formula & space group & system & functional & remark & result \\
\hline
clean Mo(110) surface & - & reaction InMe3 → InMe2* + Me* (InMe3 = trimethylindium) at a full inhibitor layer of aniline (bound by aniline → C6H6N* + ½ H2; 2.6 per nm²), less one molecule per cell,, 1.54 nm² periodic slab, gas held at 10 Pa & transition-state theory on rev-vdW-DF2//r²SCAN+rVV10 & not checked against measurements; an upper limit; other bonds change too; with estimated vibrations & lg(r_net / s⁻¹) per site, competing pathways excluded, T = 150 °C 4.3; lg(r_net / s⁻¹) per site, competing pathways excluded, T = 250 °C 4.3; lg(r_net / s⁻¹) per site, competing pathways excluded, T = 350 °C 4.2 \\
monoclinic (P21/c) HfO2 with uncompensated vacancies on 3.12% of the O sites & - & clamped to the polar phase's (111) plane at -2% biaxial strain, in its own lowest orientation, Hf32O62 cell & DFT (PBEsol) & not checked against measurements; the monoclinic phase is strongly distorted & minimum pseudocubic lattice parameter 5.020 Å; second-longest pseudocubic lattice parameter 5.138 Å; max(a_pc, b_pc, c_pc) 5.321 Å \\
single F_ad on bare, dimerized Si(100) (buckled, p(2×2)) & - & - & HSE06//r²SCAN+rVV10 & the same calculation in r2SCAN+rVV10 missed its lab check on barriers; may depend on the cell and k-mesh & E_d (hopping, easiest direction) 2.021 eV \\
an isolated pair of neutral Cl and Ga atoms & - & lowest electronic state found & scalar-relativistic r²SCAN & - & highest occupied molecular orbital (HOMO) energy at r = 0.5 Å -2.89 eV; highest occupied molecular orbital (HOMO) energy at r = 0.6 Å -2.59 eV; highest occupied molecular orbital (HOMO) energy at r = 0.7 Å -3.10 eV; highest occupied molecular orbital (HOMO) energy at r = 0.8 Å -3.66 eV; highest occupied molecular orbital (HOMO) energy at r = 0.9 Å -3.98 eV; highest occupied molecular orbital (HOMO) energy at r = 1 Å -4.21 eV \\
an extra Ti atom in amorphous Ti42Si8N50 & - & relaxed from the largest voids, mean over sites & PBEsol on r²SCAN geometries & the same calculation in r2SCAN missed its lab check; a learned potential made the glass; single hops understate the barrier to diffusion & E_m of the easiest single hop 1.52 eV; saddle-point solution energy of the lowest-barrier hop vs. bulk Ti -0.53 eV \\
Gd-doped polar orthorhombic Hf0.5Zr0.5O2 (Pca2₁) with Gd on 6.25% of cation sites and charge-compensating vacancies on 1.56% of O sites & - & -2% biaxial strain relative to the polar phase's (001) plane, lowest-energy orientation for this phase, one Hf15Zr15Gd2O63 SQS cell & r²SCAN+rVV10 & - & mean Gd charge state from Bader partitioning, positive for electron loss 2.19 e; mean Hf charge state from Bader partitioning, positive for electron loss 2.73 e; mean Zr charge state from Bader partitioning, positive for electron loss 2.68 e; mean O charge state from Bader partitioning, positive for electron loss -1.36 e \\
anatase TiO2 with 1 Y for Ti and 1 Ta for Ti in 8 formula units & - & lowest arrangement found, stress-free, space group P1, the ideal anatase cell's axes a ≤ b & r²SCAN+rVV10 & not checked against measurements & a 3.785 Å; unit-cell edge length b 3.846 Å; c lattice parameter 10.096 Å; cell volume divided by the number of formula units 36.74 Å^3; maximum deviation from 90° of the angles between lattice vectors 0.4 degrees \\
Ge_i in amorphous Al2O3 & - & charge state q = +2, lowest-energy site per supercell, averaged over supercells & DFT (r2SCAN) & this method missed its lab check; a learned potential made the glass & nearest-neighbor distance of Ge 1.86 Å \\
hydrogenated a-SiCN containing 39 atom % H (Si36N22C28H54 supercell) & - & reaction Si-H + HBr → Si-Br + H2 of one molecule with one Si-H bond, for a single site chosen for its low-energy transition state, bond length 1.5 Å, the Si under attack bound to 1 H, 1 N and 2 C and the departing H to 1 Si & PBE0-D3(BJ) on r²SCAN+rVV10 geometries & the glass is a bond-switching model; the highest of 2 saddles & calculated E_g (Γ point, TS) 5.27 eV \\
cubic perovskite SrNbO3 & Pm-3m & r2SCAN structure & PBEsol + Boltzmann transport with a constant mean free path & not checked against measurements & orbital contribution to the transverse MR ratio (3-axis avg., B·λ = 100 T·nm) 0.37 %; orbital contribution to the transverse MR ratio (3-axis avg., B·λ = 1000 T·nm) 12 %; longitudinal orbital MR (three-axis average, field × mean free path = 100 T nm) 0.14 %; longitudinal orbital MR (three-axis average, field × mean free path = 1000 T nm) 1.9 % \\
oxygen vacancy in amorphous Ga–Zn–O (Ga:Zn = 1:2) & - & 156-atom cell, configuration 3 & hybrid DFT (HSE06) & a learned potential made the glass; not checked against measurements; the RPA puts such levels lower in energy & trap depth below E_C of the (+2/0) level, with the energetically preferred site taken for each charge 0.30 eV \\
clean W(110) surface & - & reaction [C5H4N]* + Hf(NEtMe)4 → NEtMe* + [C5H4N]Hf(NEtMe)3* (Hf(NEtMe)4 = tetrakis(ethylmethylamido)hafnium) at a full inhibitor layer of pyridine (bound by pyridine → C5H4N* + ½ H2; 4.7 per nm²), 1.48 nm² periodic slab, gas held at 10 Pa & transition-state theory on rev-vdW-DF2//r²SCAN+rVV10 & not checked against measurements; a structure isn't fully relaxed; from a constrained structure, not a true saddle; with estimated vibrations & base-10 logarithm of the unimolecular rate constant from the adsorbed state in s⁻¹ at 250 °C -51.8 \\
amorphous HfO2 with 6.7 OH per nm² & - & reaction O-H* + Hf(NMe2)4 → O-Hf(NMe2)3* + HNMe2 (Hf(NMe2)4 = tetrakis(dimethylamido)hafnium) at a full inhibitor layer of aniline (bound by aniline + OH* → C6H6N* + H2O; 4.2 per nm²), 1.19 nm² cell, gas at 10 Pa & transition-state theory on optB88-vdW//r²SCAN+rVV10 & not checked against measurements; a surface atom is drawn up, over an unknown barrier; an unconfirmed saddle; one patch of a glass that a learned potential made; with estimated vibrations & lg(r_net / s⁻¹) per site, competing pathways excluded, T = 150 °C -21.9; lg(r_net / s⁻¹) per site, competing pathways excluded, T = 250 °C -18.7; lg(r_net / s⁻¹) per site, competing pathways excluded, T = 350 °C -16.6 \\
single Y atom on freestanding pristine monolayer 1T-TiS2 & - & as adsorbed & r²SCAN+rVV10 & - & QTAIM charge of Y 1.89 e; distance of closest approach between Y and S atoms 2.46 Å; distance of closest approach between Y and Ti atoms 3.56 Å \\
reaction Ru(EtCp)2(g) → Ru(s) + 19/2 C(s) + 9/2 CH4(g) & - & - & r²SCAN+rVV10//rev-vdW-DF2 & this method missed its lab check, putting depositions too far uphill & reaction energy (electronic) -4.83 eV; reaction Gibbs energy at 200 °C with all gaseous species at partial pressures of 1 bar -7.13 eV; reaction Gibbs energy at 300 °C with all gaseous species at partial pressures of 1 bar -7.55 eV; reaction Gibbs energy at 400 °C with all gaseous species at partial pressures of 1 bar -7.95 eV \\
bare TiN(100) surface & - & inhibitor layer of isopropanol (bound by iPrOH → C3H7O* + ½ H2), simulation cell cross-section 1.78 nm² & r²SCAN+rVV10 & this method missed its lab check on layers' densities and losses; its electronic state is in doubt & coverage at saturation, defined by site exhaustion or by further molecules gaining over 1.0 eV less than the first 5.0 molecules per nm² \\
HfO2 on InGaZnO4 (both amorphous) & - & Ga atom (bonded to 3 O at 1.87 to 1.94 Å and 1 In at 2.70 Å; 1.7 Å from the defect's centre; 6.8 Å into the amorphous InGaZnO4 from the interface) at an O vacancy (charge 0; 5.2 Å into the amorphous InGaZnO4 from the interface) in a stack & HSE06 ΔSCF & atoms' shifts narrowly missed their lab check; one small model of the interface & gallium 2p binding energy minus its average over the interior of the amorphous InGaZnO4 lacking the defect -0.38 eV \\
β-trisilicon tetranitride & - & H–O defect pair (H_{i}–O_{i}), net magnetization 1 μB (q = 0), 0 μB (q = -1), metastable geometry for q = 0 & hybrid DFT (HSE06) & one charge is never the lowest (negative U); such values missed their lab check & effective phonon energy at charge 0, 0/-1 configuration coordinate 41 meV; Franck–Condon energy E_FC in final charge state -1, from the ground-state geometry of initial charge state 0 1.46 eV; S (q = -1, from the q = 0 geometry) 30; effective phonon energy at charge -1, 0/-1 configuration coordinate 44 meV; full width at half maximum of the emission band at 0 K for electron capture at charge 0 0.60 eV \\
low-density non-crystalline InGaZnO4 (mass density 5.53 g/cm³) & - & O atom (bonded to 2 In and 1 Ga at 1.82 to 2.20 Å), quenched sample no. 1, free of defects & r²SCAN with semicore states & such values missed their lab check; a learned potential made the glass & C_Q(¹⁷O) 4.67 MHz \\
adsorbate-free Ru(0001) against model SiOCH (methylated a-SiO2, 2.8 Si-bound CH3 and 1.4 OH per square nanometre) & - & initial uptake of bis(ethylcyclopentadienyl)ruthenium after the inhibitor 2,2,6,6-tetramethyl-3,5-heptanedione (enol) (100 Pa; a layer with a one-molecule gap in each cell wherever it stays), partial pressure of the precursor: 10 Pa & transition-state theory on rev-vdW-DF2//r²SCAN+rVV10 (no better than guessing on published processes) & this method missed its lab check on sticking probabilities; first steps on ideal surfaces, not a film's selectivity; one patch of a glass that a learned potential made; the limits are for a further step that takes 1 s or no time; the slab may have a lower form; this approach missed its lab check on selectivity; uptake on Ru(0001) is rough; uptake on SiOCH may be too high & lower bound on log10 of the ratio of uptake rates, Ru(0001) to SiOCH, at 150 °C 18.2; log10(uptake rate on Ru(0001) / uptake rate on SiOCH) at 150 °C, upper limit 21.1 \\
NiAl (nickel monoaluminide) & Pm-3m & Ta solute, Δμ_i ≤ 0 and vacancy E_f ≥ 0 as the only bounds on the rich limits, no limits from other compounds & RPBE on r²SCAN geometries & the same calculation in r2SCAN missed its lab check; this route is in doubt & equilibrium E_a for Ni-vacancy-assisted diffusion from the ground-state site, Ni-rich 6.04 eV; equilibrium E_a for Al-vacancy-assisted diffusion from the ground-state site, Ni-rich 2.41 eV; equilibrium E_a for Ni-vacancy-assisted diffusion from the ground-state site, Al-rich 2.92 eV; equilibrium E_a for Al-vacancy-assisted diffusion from the ground-state site, Al-rich 3.45 eV \\
wurtzite gallium mononitride & P63mc & C replacing N (C_{N}) & hybrid DFT (HSE06) & a charge may not be stable; not checked against measurements & full width at half maximum of the emission band at room temperature for electron capture at charge 0 0.48 eV \\
Cu (copper) & Fm-3m & interstitial O paired with Ti substituting for Cu, 108-site supercell, pair separation 1.81 Å, 3 common host neighbors, O coordinated by 3 Cu & PBEsol on rescaled r²SCAN geometries & not checked against measurements & binding energy (positive for attraction) 1.038 eV \\
a-Al2O3 (7.2 OH/nm²) & - & H2 adsorbed on a full inhibitor layer of chlorotrimethylsilane (bound by SiMe3Cl + H* → SiC3H9* + HCl; 2.7 per nm²), simulation cell cross-section 1.11 nm² & r²SCAN+rVV10 & this method missed its lab check on layers' densities and losses; one patch of a glass that a learned potential made; the slab has a lower form & energy change on adsorption of the intact molecule (negative if bound) -0.07 eV \\